DFT results

Crystal; Case; Functional; Remark; Removal energy (at the easiest site found, with any ligands taken from the surface) [eV]
initially clean Si(100)-p(2×2) with buckled dimers after adsorption of 0.8 HCl molecules per nm²; removal of one surface atom as SiCl(g), simulation cell with a 1.18 nm² cross-section parallel to the surface; RPBE//r²SCAN+rVV10; "not checked against measurements; an upper bound"; 5.59
initially clean Al(111) after adsorption of 7.3 O atoms per nm²; removal of one surface atom as Al(g), simulation cell with a 0.83 nm² cross-section parallel to the surface; RPBE//r²SCAN+rVV10; "not checked against measurements; an upper bound"; 4.01
initially bare Ge(100), with buckled dimers (p(2×2)), after adsorbing 6.3 O per nm²; removal of one surface atom as Ge(g), 1.28 nm² cell; rev-vdW-DF2//r²SCAN+rVV10; "not checked against measurements; a rebuilt layer, which a real surface needn't reach; an upper bound"; 4.64
4H-SiC(0001), with one H on each top Si atom, after adsorbing 4.1 HCl per nm²; removal of one surface atom as CCl4(g), simulation cell with a 0.98 nm² cross-section parallel to the surface; rev-vdW-DF2//r²SCAN+rVV10; "not checked against measurements; a rebuilt layer, which a real surface needn't reach; an upper bound; on the hexagonally stacked one of this polytype's two terraces"; 10.72
initially bare TiN(100), after adsorbing 16.8 F per nm²; removal of one surface atom as TiF(g), 0.71 nm² cell; r²SCAN+rVV10; "not checked against measurements; a rebuilt layer, which a real surface needn't reach; an upper bound; the slab may be too thin"; 7.53
hydroxylated (010) face of beta-Ga₂O₃, bearing 5.8 terminal and 5.8 bridging OH per square nanometer, onto which 4.4 HCl per square nanometer have been adsorbed; removal of one surface atom as H2O(g), simulation cell with a 1.37 nm² cross-section parallel to the surface; RPBE//r²SCAN+rVV10; "not checked against measurements; an upper bound"; 0.08
initially clean Cu(110) after adsorption of 5.6 O atoms per nm²; removal of one surface atom as Cu(g), simulation cell with a 0.72 nm² cross-section parallel to the surface; r²SCAN+rVV10; "not checked against measurements; a rebuilt layer, which a real surface needn't reach; an upper bound"; 4.36
AlN(0001) with every outermost Al singly capped (NH₂:NH₃ = 3:1), after adsorptive uptake of 6.0 HF nm⁻²; removal of one surface atom as NH3(g), simulation cell with a 1.00 nm² cross-section parallel to the surface; rev-vdW-DF2//r²SCAN+rVV10; "not checked against measurements; an upper bound; the polar slab has an unscreened field"; 0.50
initially bare Mo(110), after adsorbing 21.5 F per nm²; removal of one surface atom as MoF4(g), 0.84 nm² cell; r²SCAN+rVV10; "not checked against measurements; a rebuilt layer, which a real surface needn't reach; an upper bound"; 1.86
initially bare Pt(110), after adsorbing 2.3 Cl per nm²; removal of one surface atom as Pt(g), 0.87 nm² cell; r²SCAN+rVV10; "not checked against measurements; an upper bound; its electronic state is in doubt; r2SCAN+rVV10's magnetism here may be an artefact"; 6.16
initially bare Si0.5Ge0.5(100), with buckled dimers (p(2×2)), after adsorbing 6.5 Br per nm²; removal of one surface atom as GeBr4(g), simulation cell with a 1.23 nm² cross-section parallel to the surface; r²SCAN+rVV10; "not checked against measurements; an upper bound; one random arrangement of the alloy"; 6.90
initially clean amorphous InGaZnO₄ after adsorption of 6.0 HBr/nm²; removal of one surface atom as InBr3(g), simulation cell with a 1.16 nm² cross-section parallel to the surface; rev-vdW-DF2//r²SCAN+rVV10; "not checked against measurements; a rebuilt layer, which a real surface needn't reach; an upper bound; one patch of a glass that a learned potential made"; 2.88
initially bare NiAl(110), after adsorbing 13.0 Cl per nm²; removal of one surface atom as NiCl2(g), 0.92 nm² cell; r²SCAN+rVV10; "not checked against measurements; a rebuilt layer, which a real surface needn't reach; an upper bound; r2SCAN+rVV10's magnetism here may be an artefact"; 3.34
Cl-substituted monolayer MoS₂ with 2.9 S atoms per nm² replaced; removal of one surface atom as SCl2(g), simulation cell with a 1.40 nm² cross-section parallel to the surface; RPBE//r²SCAN+rVV10; "not checked against measurements; an upper bound"; 3.98
HCl/hydroxylated In₂O₃(111) (bixbyite, 4.5 HCl per nm² adsorbed on a surface with 3.4 bridging OH per nm²); removal of one surface atom as InCl3(g), simulation cell with a 1.78 nm² cross-section parallel to the surface; HSE06//r²SCAN+rVV10; "not checked against measurements; a rebuilt layer, which a real surface needn't reach; an upper bound"; 2.29
initially bare monoclinic ZrO2(-111), after replacing 1.5 O per nm² by 2 Cl each; removal of one surface atom as ZrCl4(g), 1.33 nm² cell; rev-vdW-DF2//r²SCAN+rVV10; "not checked against measurements; an upper bound"; 7.69